SrAu2Sn3 (No. 12); r2SCAN; main component V_zz of the EFG tensor at Sr 3.48 ×10²¹ V/m²; asymmetry parameter of the electric field gradient at Sr 0.05; size of the Sr NMR quadrupolar coupling C_Q 25.7 MHz; highest zero-field quadrupole resonance frequency of the Sr nuclei 4.28 MHz
Y2Pt5Ga (No. 107); r2SCAN; yttrium 4d occupation number per atom 2.1; band center ε_4d − E_F of occupied Y states -3.71 eV; platinum 5d occupation number per atom 9.0; band center ε_5d − E_F of occupied Pt states -3.51 eV; gallium 4s occupation number per atom 1.3; band center ε_4s − E_F of occupied Ga states -6.83 eV